First-principles data

Cu2FeAlO4 [P-3m1], +3% biaxial strain in the (10-10) plane; PBEsol; c: 11.72 angstrom; density: 5.611 g cm⁻³; mean nearest-neighbour (NN) spacing: 1.891 angstrom; shortest bond length from Fe to its first coordination sphere: 1.928 angstrom; maximum first-shell Fe–neighbour separation r_max: 1.946 angstrom; lattice strain perpendicular to the (10-10) planes: -2.618 %
trigonal In2Zn2O5 [P-3m1]; AM05 (remark: doubtful: it includes the strain energy of another functional's geometry); enthalpy of formation: -1.36 eV per atom
monoclinic W3Se3S2Te [Cm]; r2SCANh; computed band gap Eg: 1.40 eV
trigonal Pt2Cu4Al9 [P-3m1], on the lattice of Ni2Cu4Al9; MS-PBEl; electronic DOS in a window of about ±0.4 eV centered on the Fermi energy: 0.232 states/eV per atom
rhombohedral InAl4As4Sb [R3m], -1% biaxial strain in the (0001) plane; GFN1-xTB (tight binding); volume per atom: 22.9 Å³/atom
Hf6SiAs2 [P3]; SOGGA (remark: doubtful: it includes the strain energy of another functional's geometry); enthalpy of formation: -0.83 eV per atom
tetragonal Au2PBi [I-42d]; r2SCAN; density: 11.02 g cm⁻³; mean nearest-neighbour (NN) spacing: 2.496 angstrom; unit cell dimension a: 5.064 angstrom; c: 14.90 angstrom; average Au-site bond length (4 nearest neighbors): 2.628 angstrom
NiAu3In [I4mm]; PBEsol; electronic DOS in a window of about ±0.2 eV centered on the Fermi energy: 0.528 states/eV per atom
VTe2 [P63mc], at 0.5 GPa; rev-vdW-DF2; unit cell dimension a: 3.574 angstrom; c: 13.43 angstrom; density: 6.846 g cm⁻³; mean nearest-neighbour (NN) spacing: 2.690 angstrom; shortest bond length from Te to its first coordination sphere: 2.689 angstrom; maximum first-shell Te–neighbour separation r_max: 2.693 angstrom
Heusler NbCo2Al [Fm-3m]; HSEsol; net magnetic moment μ: 0.50 μB per atom [lab value: saturation moment per atom 0.338 μB (L2_1)]
InAl3As2Sb2 [P3m1]; PET-MAD-S 1.6 (machine-learned potential); lowest q = 0 optical phonon frequency ν_opt (minus sign if imaginary): 37.35 cm^-1
Nb4ZnC2As [P-6m2], +1.5% biaxial strain in the (0001) plane; r2SCAN; electronic DOS in a window of about ±0.2 eV centered on the Fermi energy: 0.334 states/eV per atom; strain energy Es: 6.410 meV/atom; average in-plane stress (σxx + σyy)/2 (tensile > 0): 4.677 GPa
Zr2Mo3Ni [R-3m]; EAM (force field) (remark: doubtful: it relaxed to a cell whose proportions differ from the given one's by over 8%); bulk modulus B: 190 GPa
monoclinic ordered Ta2.5Nb1.5N3 [C2/m]; PBEsol; computed band gap Eg: 0.00 eV
tetragonal U2RuGa8 [P4/mmm], +2.4% uniaxial strain along [001]; LDA (remark: not the ground state); electronic DOS in a window of about ±0.4 eV centered on the Fermi energy: 1.225 states/eV per atom; spin polarization ratio near the Fermi energy: 27.07 %; max. atomic spin moment ms: 1.108 Bohr magnetons
TiAu4 [I4/m], +2% biaxial strain in the (001) plane; LDA; volume per atom: 16.3 Å³/atom